molybdenite (molybdenum disulfide) (space group P63/mmc), pair made of a N dopant on a S site and a F dopant on a S site (N_S–F_S), C_3v-symmetric center with charge 0, 2H host at measured lattice parameters by HSE06 hybrid DFT -> average distance between the defect N atom and 3 neighboring Mo atoms 1.965 Å, average distance between the defect F atom and 3 neighboring Mo atoms 2.261 Å